Simulation summary

| formula | space group | functional | bulk elastic modulus [GPa] |
|---|---|---|---|
| ordered Si0.5Ge0.5 | Pmm2 | PBEsol | 82 |